r2SCAN+rVV10 run on H-terminated Si₀.₅Ge₀.₅(100)-(2×1) (one H per dimer atom), surface Ge atom (bonded to 2 H and 2 Si; 0.1 Å above the adsorbate-free surface's top heavy atom) beside intact adsorbed NH, at a coverage of 0.82/nm² (remark: one random arrangement of the alloy; at best metastable, as a reacted form is lower; a bond of the surface opens) finished: shortest bond length Ge-H = 1.53 Å, longest bond length Ge-H = 1.54 Å, shortest bond length Ge-Si = 2.38 Å, longest bond length Ge-Si = 2.39 Å